Formula & Space group & Case & Theory & Result \\
\hline
Ga2S2Te & R-3m & -3% biaxial strain in the (0001) plane, other dimensions held & TM & theoretical energy band gap 0.00 eV \\
HfTi$_{2}$N$_{3}$ & C2/m & (010) plane strained biaxially by +1% & DFT (r2SCAN) & average volume per atom 10.5 Å³ per atom \\